1. La2MgRh0.5Ti0.5O6 [P2_1/c], randomly substituted solid solution: DFT (r2SCAN) mixing enthalpy 1.1 meV atom⁻¹, alloy interaction parameter 0.044 eV per shared site, net spin moment m_s 0.05 μ_B/atom, ρ_calc 6.41 g/cm³, unit-cell volume increase over the Vegard value 0.0 %
2. cubic strontium difluoride [Fm-3m], neutral fluorine-site vacancy (V(F)), F-rich limit: DFT (r2SCAN) energy of formation 6.93 eV
3. monoclinic BiRuSe [P2_1/c], interstitial hydrogen atom (H(i)), at the defect's most favorable μ limit: r²SCAN with HSE06 band edges formation energy for E_F in the middle of the band gap 1.20 eV
4. double perovskite CaO6Sr2W [P2_1/c], nickel-for-tungsten substitution (Ni(W)): r²SCAN with HSE06 band edges (remark: further charges may be stable) spectral width of the emission at T = 300 K (e⁻ capture, initial q = -1) 0.58 eV
5. Ag2Zn3F8 [C2/m], Li on Zn's site, site 2a at 0 0 0, in the growth that favours it most: r²SCAN with HSE06 band edges (remark: further charges may be stable; Its formation energy is below zero at every Fermi level, so either the crystal takes up this defect in bulk, or a competing phase that would limit it isn't listed) formation energy for E_F in the middle of the band gap -0.72 eV
6. orthorhombic Fe3S4Tl2 [Ibam], (110) surface, outermost layer Tl, subsurface 2 S: DFT (r2SCAN) change in distance of the outermost Tl atoms from the slab midplane on relaxation 0.75 Å
7. orthorhombic Cu2Si [Immm], (011) surface, outermost layer Cu, subsurface Si: DFT (r2SCAN) work function 4.23 eV
8. triclinic C6H6N4O3Pb [P-1], fluorine-for-oxygen substitution (F(O)), Wyckoff position 2i (0.21, 0.11, 0.02), chemical potentials set by the decomposition products: r²SCAN+rVV10 with HSE06 band edges formation energy in the +1 charge state with the Fermi level at the valence band maximum -0.76 eV, formation energy in the 0 charge state with the Fermi level at the valence band maximum 1.39 eV, formation energy in the -1 charge state with the Fermi level at the valence band maximum 4.54 eV
9. GaBi [P4/nmm]: r²SCAN+rVV10 calculated E_gap with SO coupling 0.00 eV
10. InAsS3 [Pnma], (103) surface, ending in S over As, S, 2 S, InS2 and As: r²SCAN+rVV10 surface energy per unit area 0.24 J/m^2
11. cubic aluminium phosphide, V(P) migration, ion charge: -3, path: the easiest: r²SCAN on a learned potential's paths migration energy 2.46 eV
12. L21 FeGaNi2, (111) surface, outermost layer Ni, subsurface Ga and, on the other side, outermost layer Fe, subsurface Ni: DFT (r2SCAN) average surface energy 2.10 J/m^2, mean direction-averaged surface stress (tensile positive) 1.4 N/m
13. full-Heusler MgPd2Sb, isolated Al impurity: DFT (r2SCAN) (remark: it replaces Sb; with a chemical potential of -0.37 eV for the replaced atom) impurity solution energy relative to its pure element -1.36 eV
14. 4H-SiC [P63mc], H on C's site, site 2a at 0 0 0.19: DD-RSH-CAM no-phonon line energy for hole trapping by the defect in charge state 0 2.12 eV, structural relaxation energy after a defect of charge 0 captures a hole 0.41 eV, mean phonon energy E_ph for capture of a hole by the 0 charge state 80 meV, lower bound on the HR factor for hole capture at charge 0 5.1, classical barrier for nonradiative hole capture in charge state 0 1.78 eV, vertical emission energy for radiative hole capture by the 0 state 1.71 eV
15. orthorhombic Au3Ca2Y [Cmmm], (110) surface, outermost layer Au, subsurface Ca, Au and Y: DFT (r2SCAN) work function 3.40 eV
16. monoclinic O4WZn2 [C2/c], zinc antisite on the tungsten site (Zn(W)), at the defect's most favorable μ limit: r²SCAN with HSE06 band edges (remark: further charges may be stable) formation energy for E_F in the middle of the band gap 2.43 eV
17. monoclinic K2O19Si8Zn2 [C2], (20-1) surface, outermost layer O, subsurface Zn and O, from the bulk band edges: hybrid DFT (HSE06) ionization potential 8.81 eV
18. monoclinic S5SeSr6 [C2/m], nitrogen-for-selenium substitution (N(Se)): r²SCAN+rVV10 with HSE06 band edges FWHM at 300 K of the luminescence from hole capture by a centre of charge -1 0.48 eV
19. zircon-type LuVO4 [I41/amd], Cl on O's site: r²SCAN with HSE06 band edges (remark: further charges may be stable) FWHM at 300 K of the luminescence from hole capture by a centre of charge 0 0.66 eV
20. cubic AlN8Ti7 [Fm-3m], isolated Sc impurity: DFT (r2SCAN) (remark: it replaces Al) solution enthalpy at the solid solubility limit -1.06 eV, volume change 5.1 Å³ per solute atom
21. rhombohedral As2Ge3Se6 [R-3m], (01-18) surface, outermost layer Se, subsurface As, from the bulk band edges: hybrid DFT (HSE06) CBM depth below vacuum 4.05 eV
22. cubic SSe7Zn8 [F-43m], iron-for-zinc substitution (Fe(Zn)), Wyckoff position 16e at (0.62, 0.62, 0.62): r²SCAN with HSE06 band edges spectral width of the emission at T = 300 K (e⁻ capture, initial q = +1) 0.26 eV
23. CaGaO(BO3) [Ccc2], Be on B's site, in the growth that favours it most: r²SCAN with HSE06 band edges formation energy in the +2 charge state with the Fermi level at the valence band maximum 0.41 eV, formation energy in the +1 charge state with the Fermi level at the valence band maximum 1.24 eV, formation energy in the 0 charge state with the Fermi level at the valence band maximum 2.68 eV, formation energy in the -1 charge state with the Fermi level at the valence band maximum 4.35 eV
24. rhombohedral Ga3MnNi4 [R-3m], (0001) surface, outermost layer Ga, subsurface Ni: DFT (r2SCAN) work function 4.43 eV